{"formula": "InVO₄", "case": "slab cut parallel to the (001) plane, about 7 Å thick", "xc": "LDA", "electron affinity [eV]": 5.10}
{"formula": "Y3AlSe2", "case": "(001) film, about 13 Å thick (on the ordered crystal's own axes)", "xc": "HSE06", "computed energy band gap [eV]": 0.00}
{"formula": "YNiF₅", "sg": "#15", "case": "(100) face, 8.1 Å film", "xc": "r²SCAN", "remark": "not the ground state", "net magnetic moment μ [μ_B/atom]": 0.29}
{"formula": "ordered Sn₀.₇₅Ge₀.₂₅O₂", "sg": "#21", "xc": "DD-RSH-CAM", "computed largest gap near EF [eV]": 4.888, "computed occupied-unoccupied gap [eV]": 4.888}
{"formula": "BaZn₅", "sg": "#63", "xc": "r²SCAN", "unit cell dimension a [angstrom]": 10.78, "b lattice parameter [angstrom]": 8.290, "unit-cell edge length c [angstrom]": 5.272}
{"formula": "CaAgGa₄", "sg": "#12", "case": "(110) face, 15.3 Å film", "xc": "HSE06", "remark": "doubtful: it includes the strain energy of another functional's geometry", "surface energy per unit area [J m⁻²]": 0.69}
{"formula": "ZnTe", "sg": "#216", "case": "carbon-for-zinc substitution (C_Zn), 1 in 16", "xc": "PBEsol", "substitutional energy [eV]": 5.37}
{"formula": "η-AuSn4", "sg": "Ccce", "case": "(001) surface, 13.0 Å film", "xc": "r²SCAN", "surface energy per unit area [J m⁻²]": 0.47}
{"formula": "Cs2CaClI3", "sg": "Immm", "case": "(010) surface, 15.1 Å film", "xc": "SG4", "valence band maximum below the vacuum level [eV]": 5.36}
{"formula": "HfTaNi₆", "sg": "#187", "case": "neutral nickel vacancy defect (v_Ni) (site 1 of 2), 24-atom cell", "xc": "r²SCAN", "electronic density of states near the Fermi level (within about 0.4 eV) [states/eV per atom]": 0.447}
{"formula": "AgNCO", "sg": "#11", "case": "selenium-for-silver substitution (Se_Ag), 1 in 8", "xc": "r²SCAN+rVV10", "substitutional energy [eV]": 1.76}
{"formula": "Zr6Al2P", "sg": "P-62m", "xc": "PBEsol", "B0 [GPa]": 119}
{"formula": "Ga4P3As", "sg": "P2221", "case": "neutral Ga vacancy (next to 1 As and 3 P), 32-atom cell, from the pure elements", "xc": "optB88-vdW", "remark": "doubtful: it includes the strain energy of another functional's geometry", "formation enthalpy [eV]": 3.44}
{"formula": "SrCa2Zn2", "case": "(100) film, about 9 Å thick (on the ordered crystal's own axes)", "xc": "HSE06", "WF [eV]": 2.84}
{"formula": "BaSr₂S₃", "sg": "#164", "case": "neutral barium vacancy defect (v_Ba), 24-atom cell", "xc": "SCAN+rVV10", "remark": "doubtful: the moment doesn't fit the electron count, so bands are partly filled on this k-mesh", "computed largest gap near EF [eV]": 2.869, "computed occupied-unoccupied gap [eV]": 0.000}
{"formula": "ordered Sn₀.₁Ge₀.₂Si₀.₇", "sg": "#1", "xc": "HSEsol", "remark": "doubtful", "computed largest gap near EF [eV]": 0.927, "computed occupied-unoccupied gap [eV]": 0.927}
{"formula": "alpha-SnO", "sg": "#129", "case": "2D sheet, 3 layers", "xc": "rev-vdW-DF2", "valence band maximum below the vacuum level [eV]": 4.54, "experiment": "SnO (P4/nmm): ionisation energy 4.65 eV (film, p-type, measured in air, photoelectron spectroscopy in air)"}
{"formula": "Rb₂Hg₂SnI₄", "sg": "#139", "case": "(101) face, 12.5 Å film", "xc": "PBEsol", "computed energy band gap [eV]": 0.34}
{"formula": "Bi₂Se₂Te", "sg": "#71", "case": "(100) face, 10.6 Å film", "xc": "PET-OMat-S+D3(BJ) (machine-learned potential)", "surface energy per unit area [J m⁻²]": 0.61}
{"formula": "AgGaP₂Se₄S₂", "sg": "#5", "xc": "MACE-MPA-0+D3(BJ) (machine-learned potential)", "modulus of rigidity (Hill average) [GPa]": 12.91, "isotropic Young's modulus in the Voigt–Reuss–Hill (VRH) scheme [GPa]": 33.91, "frequency of the highest optical mode at Γ in the computed cell [cm^-1]": 517.9, "energy of mixing ΔE_mix (reference states: AgGaP₂S₆ and AgGaP₂Se₆, both in space group C2) [meV/atom]": 5.216, "ν_VRH": 0.313}
{"formula": "LaHfAu₂Ga₂", "sg": "#187", "case": "(112̄0) face, 6.7 Å film", "xc": "r²SCAN", "surface energy per unit area [J m⁻²]": 1.43}
{"formula": "ordered Hf₀.₇₅Ti₀.₂₅Te₂", "sg": "#166", "xc": "r²SCAN", "computed energy band gap [eV]": 0.00}
{"formula": "Sn₂S₂SeTe", "sg": "#6", "xc": "rev-vdW-DF2", "electronic density of states near the Fermi level (within about 0.4 eV) [states/eV per atom]": 0.236}
{"formula": "Ag₃Cu₂", "sg": "#123", "case": "zinc-for-silver substitution (Zn_Ag) (next to 12 Ag), 1 in 24", "xc": "r²SCAN", "unit cell dimension a [angstrom]": 2.835, "unit-cell edge length c [angstrom]": 18.50, "average distance from the impurity site to the 12 nearest atoms [angstrom]": 2.866, "lattice volume change on a per-atom basis [%]": -0.533}
{"formula": "SrCa₃Sn₂O₈", "sg": "#38", "xc": "RPA@r²SCAN", "remark": "doubtful: the cell and its end members may not have kept one structure", "energy of mixing ΔE_mix (reference states: Sr₂SnO₄ and Ca₂SnO₄, both in space group I4/mmm) [meV/atom]": 4.691}
{"formula": "Mg₃YSc₃", "sg": "#176", "case": "(0001) face, 13.1 Å film", "xc": "OFR2", "remark": "doubtful: it includes the strain energy of another functional's geometry", "surface energy per unit area [J m⁻²]": 1.07}
{"formula": "Sr₃GeN₃", "sg": "#148", "xc": "MACE-MPA-0 (machine-learned potential)", "atomic volume [Å^3/atom]": 19.1}
{"formula": "Y₂Sc₆O", "sg": "#225", "xc": "r²SCAN+D3(BJ)", "electronic density of states near the Fermi level (within about 0.4 eV) [states/eV per atom]": 1.413}
{"formula": "perovskite CaSnO₃", "case": "(100) face, 11.4 Å film", "xc": "HSE06", "avg. NN distance rNN [angstrom]": 2.073, "slab thickness between the outermost nuclei [angstrom]": 10.45, "smallest interatomic separation [angstrom]": 1.942}
{"formula": "La₂GaN₃", "sg": "#15", "case": "(001) face, 5.9 Å film", "xc": "r²SCAN", "surface energy per unit area [J m⁻²]": 1.39}
{"formula": "D019 Fe₃Ga", "case": "lithium-for-gallium substitution (Li_Ga), 1 in 6", "xc": "PBEsol+DMFT", "largest paramagnetic-state d-shell local moment at long times [μ_B]": 1.540, "largest instantaneous d-electron local moment [μ_B]": 2.222}
{"formula": "BaCu₂Si", "sg": "#194", "case": "(101̄0) face, 7.2 Å film", "xc": "r²SCAN", "surface energy per unit area [J m⁻²]": 1.04}